First-principles data

Crystal  Case  Method  Remark  Result
Li as an interstitial at the interface of SiO2 on Si(001), graded model  1.69×10¹⁴ per cm²  HSE06  includes band bending; a lone dopant may differ; an idealized interface; this method failed its lab check  electron potential energy step due to the dopant, SiO2 side minus Si side -2.08 eV
interstitial K at the SiO2/Si(110) interface, abrupt model  0.8×10¹⁴ atoms/cm²  r2SCAN  another sort of site lies lower; a nearly equal site gives another shift; includes band bending; an idealized interface; this method failed its lab check  electron potential energy step due to the dopant, SiO2 side minus Si side -1.61 eV
Cl as an interstitial at the interface of SiO2 on Si(001), abrupt model  0.42×10¹⁴ per cm²  r2SCAN  another sort of site lies lower; a nearly equal site gives another shift; includes band bending; an idealized interface; this method failed its lab check  electron potential energy step due to the dopant, SiO2 side minus Si side 0.32 eV
interfacial As_Si in the graded model of SiO2 on Si(110)  1.59×10¹⁴ atoms/cm²  r2SCAN  another sort of site lies lower; a nearly equal site gives another shift; includes band bending; an idealized interface; this method failed its lab check  electron potential energy step due to the dopant, SiO2 side minus Si side -0.52 eV
Al replacing Ge or Si at the interface of SiO2 grown on Si0.75Ge0.25(001)  0.83×10¹⁴ atoms/cm²  r2SCAN  includes band bending; an idealized interface; this method failed its lab check  dopant-induced potential step at the SiO2/Si0.75Ge0.25 interface (positive when SiO2 bands rise relative to Si0.75Ge0.25) 0.44 eV
boron impurity on the Si site at a rough Si(001)/SiO2 interface  0.42×10¹⁴ atoms/cm²  r2SCAN  a nearly equal site gives another shift; includes band bending; an idealized interface; this method failed its lab check  electron potential energy step due to the dopant, SiO2 side minus Si side 0.46 eV
P in place of Si at the interface of SiO2 on Si(110), graded model  0.8×10¹⁴ per cm²  r2SCAN  a nearly equal site gives another shift; includes band bending; an idealized interface; this method failed its lab check  electron potential energy step due to the dopant, SiO2 side minus Si side -0.47 eV
interfacial Ga_Si in the graded model of SiO2 on Si(001)  1.69×10¹⁴ atoms/cm²  HSE06  includes band bending; an idealized interface; this method failed its lab check  electron potential energy step due to the dopant, SiO2 side minus Si side 0.41 eV
Hf substituting for Si at the SiO2/4H-SiC(0001) interface  1.74×10¹⁴ atoms/cm²  HSE06  a nearly equal site gives another shift; includes band bending; an idealized interface; this method failed its lab check  dopant-induced potential step at the SiO2/SiC interface (positive when SiO2 bands rise relative to SiC) -0.66 eV
Se replacing Ge or Si at the interface of SiO2 grown on Si0.5Ge0.5(001)  0.81×10¹⁴ atoms/cm²  r2SCAN  another sort of site lies lower; an idealized interface; this method failed its lab check  dopant-induced potential step at the SiO2/Si0.5Ge0.5 interface (positive when SiO2 bands rise relative to Si0.5Ge0.5) -0.14 eV
interfacial In_Si in the graded model of SiO2 on Si(110)  0.8×10¹⁴ atoms/cm²  r2SCAN  includes band bending; an idealized interface; this method failed its lab check  electron potential energy step due to the dopant, SiO2 side minus Si side 0.10 eV
interfacial Sb_Si in the graded model of SiO2 on Si(110)  0.8×10¹⁴ atoms/cm²  r2SCAN  another sort of site lies lower; a nearly equal site gives another shift; includes band bending; an idealized interface; this method failed its lab check  electron potential energy step due to the dopant, SiO2 side minus Si side -0.46 eV
Al-for-Si substitution at the abrupt interface of SiO2 with (001)-oriented Si  0.42×10¹⁴ atoms/cm²  r2SCAN  includes band bending; an idealized interface; this method failed its lab check  electron potential energy step due to the dopant, SiO2 side minus Si side 0.23 eV
SiO2 on Si0.75Ge0.25(001) with Na incorporated interstitially at the interface  1.66×10¹⁴ atoms/cm²  HSE06  includes band bending; a lone dopant may differ; an idealized interface; this method failed its lab check  dopant-induced potential step at the SiO2/Si0.75Ge0.25 interface (positive when SiO2 bands rise relative to Si0.75Ge0.25) -2.29 eV
Na_i at the SiO2/Si(001) interface (interface model with a dimer)  1.69×10¹⁴ atoms/cm²  r2SCAN  includes band bending; an idealized interface; this method failed its lab check  electron potential energy step due to the dopant, SiO2 side minus Si side -1.49 eV
H interstitial at the 4H-SiC(0001)/SiO2 interface  1.74×10¹⁴ atoms/cm²  HSE06  includes band bending; an idealized interface; this method failed its lab check  dopant-induced potential step at the SiO2/SiC interface (positive when SiO2 bands rise relative to SiC) -0.18 eV
La in place of Ge or Si at the interface of SiO2 on Si0.5Ge0.5(001)  0.81×10¹⁴ per cm²  r2SCAN  includes band bending; an idealized interface; this method failed its lab check  dopant-induced potential step at the SiO2/Si0.5Ge0.5 interface (positive when SiO2 bands rise relative to Si0.5Ge0.5) -0.38 eV
GeO2/Ge(001) heterojunction with In replacing an interfacial Ge atom  1.55×10¹⁴ atoms/cm²  r2SCAN  a nearly equal site gives another shift; includes band bending; a lone dopant may differ; an idealized interface; this method failed its lab check  electron potential energy step due to the dopant, GeO2 side minus Ge side 0.11 eV
interstitial F at the GeO2/Ge(001) interface  1.55×10¹⁴ atoms/cm²  HSE06  a nearly equal site gives another shift; includes band bending; a lone dopant may differ; an idealized interface; this method failed its lab check  electron potential energy step due to the dopant, GeO2 side minus Ge side 0.54 eV
P replacing Ge or Si at the interface of SiO2 grown on Si0.75Ge0.25(001)  1.66×10¹⁴ atoms/cm²  HSE06  a nearly equal site gives another shift; includes band bending; an idealized interface; this method failed its lab check  dopant-induced potential step at the SiO2/Si0.75Ge0.25 interface (positive when SiO2 bands rise relative to Si0.75Ge0.25) -0.82 eV
copper in an interstitial site at the Si(110)/SiO2 interface, graded-interface model  1.59×10¹⁴ atoms/cm²  HSE06  another sort of site lies lower; a nearly equal site gives another shift; includes band bending; an idealized interface; this method failed its lab check  electron potential energy step due to the dopant, SiO2 side minus Si side -0.33 eV